Calculated properties

When strontium hafnium selenide (SrHfSe₃) [I4/mcm, #140] is calculated with DFT (LDA), the atomic volume is 25 Å3/atom. We ran rVV10 on C6H4Br2O2S [Pc] (-2% biaxial strain in the (001) plane) and found that its atomic volume is 13 Å3/atom. When AlPd₂Cu [P4/mmm, #123] is calculated with DFT (LDA), the atomic volume is 13 Å3/atom. We ran rev-vdW-DF2 on InSb₄Te₇ [P-3m1, #164] (+1.6% biaxial strain in the (0001) plane) and found that its atomic volume is 33 Å3/atom. When TiGeO₄ [I-4, #82] is calculated with rigid-ion Morse (force field) (remark: doubtful), the atomic volume is 22 Å3/atom. We ran optB86b-vdW on SnGe4C7 [P3m1] and found that its atomic volume is 12 Å3/atom. When Re₂GaC [P-6m2, #187] is calculated with PET-OMAD-S (machine-learned potential), the atomic volume is 12 Å3/atom. We ran PET-MAD-S 1.6 (machine-learned potential) on In6PAs5 [C222] and found that its atomic volume is 28 Å3/atom.